Computed values

rev-vdW-DF2//r2SCAN+rVV10 run on NH2/OH/NH-terminated a-Si2N2O (1.7, 3.4 and 3.4 groups/nm², respectively), etch step (*O)Si(OH)3 + H2O(g) → *OH + Si(OH)4(g) (H2O breaking the last Si-O back bond; once the site has reacted with 2 H2O), at the Si that starts bonded to O at 1.62, O at 1.63, O at 1.63 and O at 1.68 Å, whose 1.68 Å bond breaks, 1.18 nm² cell (remark: not checked against measurements; one patch of a glass that a learned potential made; one site of one small amorphous model; the surface is metastable, as it has a lower form) finished: binding energy of the reactant to the surface (negative if bound) = -0.61 eV
rev-vdW-DF2 run on IrCl(CO)3(ads) → IrCl(CO)2(ads) + CO(ads) on Zn-covered Ir(111), initial Zn coverage 15.5 atoms nm⁻², 1.03 nm² cell (remark: this method missed its lab check on clean surfaces' barriers; it may split as it lands; the barrier may be too high, as the path starts above the reactants' lowest state; the path may rise further; only an estimate, as no saddle converged; further bonds break past the saddle) finished: barrier height from the adsorbed reactant to the transition state = 1.35 eV
r2SCAN on r2SCAN+rVV10 geometries run on free-standing α-PbO2-type (Pbcn) SnO2(001) slab with 6 cation layers, indexed on a 4.7 × 5.7 × 5.2 Å cell, 2×1 cell, with 3 HF taken up on each face per 54 Å² cell (remark: not checked against measurements) finished: surface energy σ (mean of both faces, relative to the crystal and free HF at 0 K) = -0.14 J m⁻², total energy minus the energies of bulk rutile (P42/mnm) and isolated HF at 0 K = 11.8 meV per cation, ΔE_bulk of the parent crystal vs. rutile (P42/mnm) = 50.4 meV per cation, ΔE per adsorbed HF with respect to the clean film (negative when adsorption is favored) = -2.025 eV
r2SCAN+rVV10 on rev-vdW-DF2 geometries run on pristine (111) facet of Al, ordered monolayer of the thiol C11H22S (R-SH → RS* + ½ H2, R = undec-10-enyl), 4.84 molecules per nm², 1 per cell (remark: not checked against measurements) finished: bare-substrate work function = 4.21 eV
r2SCAN+rVV10 on rescaled PBEsol geometries run on tungsten (W) [Im-3m], (411)-oriented surface, unreconstructed, vicinal to (211) (remark: not checked against measurements) finished: workfunction = 4.16 eV [measured: work function 4.4 eV (bcc, single crystal, (411) face)]
r²SCAN run on amorphous In-Ga-Zn oxide (In:Ga:Zn = 3:2:1), O atom (bonded to 1 In and 2 Zn; 3.36 Å from the defect) at interstitial H (charge +1; as a hydroxyl; nearest metals Zn at 2.4 Å, In at 2.6 Å, Zn at 2.8 Å, Ga at 3.2 Å and Ga at 3.4 Å) (remark: not checked against measurements; a learned potential made the glass; without the cell's charged background, about 0.2 eV higher per unit of positive charge; with the core hole its sign may differ) finished: initial-state O 1s core-level binding energy shift relative to the O average in the defect-free film = -0.54 eV, initial-state oxygen 1s core-electron binding energy minus that of the same atom without the defect = -0.11 eV
RPBE//rev-vdW-DF2 run on the reaction ZrCl4* → ZrCl3* + Cl* on Al-terminated D023-ZrAl3(110) (remark: this method puts whole depositions too far uphill) finished: reaction energy at infinite separation of the adsorbed species = 0.35 eV
GGA-PBEsol run on Ta_Cu at the (211) twin boundary in θ-CuAl2, one solute atom per 0.74 nm² (remark: not checked against measurements; a lower, rearranged form isn't counted; may depend strongly on the coverage) finished: Rice-Wang ΔW_sep per solute, most favorable free-surface site on either side of the fracture (< 0 embrittling) = -0.17 eV
GGA-PBEsol run on niobium disilicide (NbSi2) [P6222], C40 structure, in shear on (0001) along [-12-10], other stresses relaxed (remark: not checked against measurements) finished: engineering shear strain at peak shear stress = 21 %
r2SCAN+rVV10 run on amorphous Hf2Si2O5N2, one H2O molecule, at one cell's lowest site, centred 2.21 Å from the nearest atom of the undisturbed glass, closest contact H to O 1.48 Å, at rest (remark: a learned potential made the glass; for the intact gas, which may also react with the glass) finished: 7th highest harmonic vibrational wavenumber of the guest in the rigid glass = 550 cm^-1, 8th highest harmonic vibrational wavenumber of the guest in the rigid glass = 320 cm^-1, 9th highest harmonic vibrational wavenumber of the guest in the rigid glass = 180 cm^-1
DFT-LDA run on monoclinic (P21/c) Hf0.5Zr0.5O2 with Ti on 12.5% of the cation sites, clamped to the polar phase's (111) plane at +2% biaxial strain, in its own lowest orientation, one quasi-random Hf14Zr14Ti4O64 cell (remark: not checked against measurements) finished: ΔE vs. polar Pca21 film = -20.5 meV per formula unit
rev-vdW-DF2 run on a 4-atom In cluster on α-cristobalite SiO2(101) with 2.4 OSiMe3 and 2.4 OH per nm², unreacted with the surface (remark: the same calculation in r2SCAN+rVV10 missed its lab check; may include a change of the surface itself; an atom lies within the surface; the flat form isn't level) finished: total energy difference, heaped or upright configuration minus flat-lying configuration = -0.12 eV